G0W0@ωB97X-D3(BJ)//ωB97X-D3(BJ) run on gaseous LaCl2I, name: dichloroiodolanthanum (remark: not checked against measurements) finished: BE of occupied level 7 (levels counted from the highest, degeneracies grouped) = 20.3 eV, BE of occupied level 8 (levels counted from the highest, degeneracies grouped) = 23.3 eV, BE of occupied level 9 (levels counted from the highest, degeneracies grouped) = 23.7 eV, BE of occupied level 10 (levels counted from the highest, degeneracies grouped) = 27.5 eV, BE of occupied level 11 (levels counted from the highest, degeneracies grouped) = 27.6 eV